ordered W0.5Mo0.5Ru3 (P-6m2) by LDA => density of states within about 0.4 eV of the Fermi energy 0.978 states/eV per atom
ordered Hf1.5Zr1.5CN (R3), 1 + 1 superlattice by MS2 => computed energy gap 0.00 eV
Ge2Sb2S5, sheet by r²SCAN+rVV10 => computed lowest direct bandgap 0.787 eV
zinc-blende Si0.5Ge0.5 (F-43m), 1 + 1 superlattice by GGA-PBEsol => cell volume per atom 21.5 A^3/atom
fluorite-type NiSi2 by GGA-PBE (remark: doubtful: it includes the strain energy of another functional's geometry) => ΔH_f -0.34 eV/atom [experiment: formation enthalpy = -94.2 kJ/mol (298 K)]
FeCo2Ni (P3m1) by r²SCAN (remark: doubtful: it includes the strain energy of another functional's geometry) => ΔH_f 0.02 eV/atom
TiRuNiAl (P4mm) by GGA-PBE => a-axis lattice constant 3.072 Å, lattice constant c 5.752 Å, volumetric mass density 7.174 g/cm3, mean nearest-neighbour (NN) spacing 2.582 Å, average distance between Ru and its 14 nearest neighbours 2.785 Å
BiSbSeTe2, sheet by r²SCAN+rVV10 (remark: doubtful) => ionisation energy 5.25 eV
B2CTe, sheet, two layers, turned 180°, B over B by GGA-PBEsol (remark: doubtful) => work function 2.87 eV
ZrSSe, sheet by LDA => ΔH_f -1.46 eV/atom
ordered MgSn0.5Ge0.5O3 (Cm), 1 + 1 superlattice by rigid-ion Morse (force field) => B_0 125 GPa
BiSbSe3, sheet, two layers, parallel, Se over Sb by PBE+D3(BJ) (remark: doubtful) => ionisation energy 5.36 eV
ordered BaZr0.5Ti0.5O3 (Pmm2) by MACE-MPA-0 (machine-learned potential) => ΔH_f -3.30 eV/atom
ordered Sn0.5Ge0.5Te0.25S0.25Se0.5 (Pm), 1 + 1 superlattice by MS2 => reciprocal of the direction-averaged inverse hole effective mass 0.511 m0
ordered ScTa0.5Nb0.5O4 (Pmmm), 1 + 1 superlattice by GGA-PBE => cell volume per atom 12.2 A^3/atom
TlGaSeTe, sheet, two layers, parallel, Te over a hollow by LDA => computed energy gap 0.00 eV
SnSSe, sheet by optB86b-vdW => computed energy gap 0.89 eV
MoSSe, sheet, two layers, turned 180°, S over a hollow by HSEsol (remark: doubtful) => ionisation energy 4.97 eV
FeCoPtNi (Pmmm) by GGA-PBE => volumetric mass density 12.28 g/cm3, mean nearest-neighbour (NN) spacing 2.581 Å, a-axis lattice constant 3.640 Å, b lattice parameter 3.659 Å, lattice constant c 3.741 Å, average distance between Fe and its 12 nearest neighbours 2.602 Å
ordered Zn0.5Cd0.5CO3 (R32), 2 + 2 superlattice by rVV10 => conduction-band effective mass 0.71 m0
ordered MgS0.25Se0.5Te0.25 (I-42m) by GGA-PBE => cell volume per atom 27.5 A^3/atom
TaWSiGe (Pmm2), 1 + 1 superlattice by GGA-PBE => ΔH_f -0.06 eV/atom
WMoS2Te2 (P3m1) by rev-vdW-DF2 => reciprocal of the direction-averaged inverse hole effective mass 0.941 m0
HfSn3S8 (Cm) by PBE+D3(BJ) => a-axis lattice constant 24.11 Å, b lattice parameter 3.645 Å, lattice constant c 6.354 Å, volumetric mass density 4.864 g/cm3, mean nearest-neighbour (NN) spacing 2.564 Å, lattice parameter β (conventional cell) 104.7 degrees